First-principles data

Compound	Case	Functional	Result
otherwise clean GaN(10-10) surface	reaction N2H4(g) + C2H5* → N2H3* + C2H6(g) (exchange with a surface group; the molecule's H atom bonds to the surface group's C atom, and the rest of the molecule stays on the surface) at a surface Ga atom, adjacent N-H group, surface supercell of 1.32 nm²	r2SCAN+rVV10	R(H-C) in the transition-state geometry, new bond 1.24 Å; transition-state interatomic distance of the N–H bond broken in the reaction 1.64 Å; transition-state interatomic distance of the Ga–C bond broken in the reaction 2.25 Å; lower bound on the imaginary vibrational wavenumber of the transition state 536 cm-1
(0001) surface of β-Si3N4 covered with NH2 (6.0 nm⁻²) and NH (6.0 nm⁻²)	reaction B-N-H* + AlMe3 → B-N-AlMe2* + CH4 (next cycle's ligand exchange; following N-H* + BCl3 → N-BCl2* + HCl and then N-BCl2* + NH3 → N-BCl(NH2)* + HCl and then N-BCl(NH2)* + NH3 → N-B(NH2)2* + HCl; the grafted B is bonded to one NH of the surface), cell area 1.50 nm²	r2SCAN+rVV10	saddle-point distance R(H···C) of the bond formed in the reaction 1.44 Å; saddle-point distance R(Al···N) of the bond formed in the reaction 1.91 Å; saddle-point distance R(N···H) of the bond broken in the reaction 1.33 Å; saddle-point distance R(Al···C) of the bond broken in the reaction 2.17 Å; lower bound for the imaginary frequency ν‡ at the saddle point 1342 cm-1
α-cristobalite SiO2(101) with 4.9 single silanols per nm²	reaction O-Mn(EtCp)* + H2 → O-MnH* + EtCpH (co-reactant's ligand exchange; following O-H* + Mn(EtCp)2 → O-Mn(EtCp)* + EtCpH; the grafted Mn is bonded to one O and one OH of the surface), 1.63 nm² cell	r2SCAN+rVV10	R(H-C) in the transition-state geometry, new bond 1.32 Å; R(Mn-H) in the transition-state geometry, new bond 1.76 Å; d(H–H) at the TS (bond cleaved) 1.17 Å; TS bond length r(Mn–C), shortest of 5 bonds broken in the reaction 2.34 Å; TS bond length r(Mn–C), longest of 5 bonds broken in the reaction 3.12 Å; lower bound on the imaginary vibrational wavenumber of the transition state 926 cm-1
otherwise clean GaAs(110) surface	reaction AsH3(g) + CH3* → AsH2* + CH4(g) (exchange with a surface group; the molecule's H atom bonds to the surface group's C atom, and the rest of the molecule stays on the surface) at a surface Ga atom, adjacent As-H group, surface supercell of 1.35 nm²	r2SCAN+rVV10	R(H-C) in the transition-state geometry, new bond 1.44 Å; transition-state interatomic distance of the As–H bond broken in the reaction 1.81 Å; transition-state interatomic distance of the Ga–C bond broken in the reaction 2.16 Å; lower bound on the imaginary vibrational wavenumber of the transition state 1148 cm-1
hydroxylated cubic bixbyite In2O3(111) with 3.4 bridging OH groups per nm²	reaction O-H* + O-GaEt2* → (O)2GaEt* + C2H6 (later ligand exchange; following O-H* + GaEt3 → O-GaEt2* + C2H6; the grafted Ga is bonded to one O and one OH of the surface), 1.78 nm² supercell	r2SCAN+rVV10	R(H-C) in the transition-state geometry, new bond 1.41 Å; transition-state interatomic distance of the O–H bond broken in the reaction 1.30 Å; transition-state interatomic distance of the Ga–C bond broken in the reaction 2.27 Å; lower bound on the imaginary vibrational wavenumber of the transition state 1460 cm-1
otherwise clean InN(11-20)	reaction NH3(g) + CH3* → NH2* + CH4(g) (exchange with a surface group; the molecule's H atom bonds to the surface group's C atom, and the rest of the molecule stays on the surface) at a surface In atom, a neighbouring N bears H, 1.40 nm² cell	r2SCAN+rVV10	R(H-C) in the transition-state geometry, new bond 1.31 Å; transition-state interatomic distance of the N–H bond broken in the reaction 1.51 Å; transition-state interatomic distance of the In–C bond broken in the reaction 2.40 Å; lower bound on the imaginary vibrational wavenumber of the transition state 1097 cm-1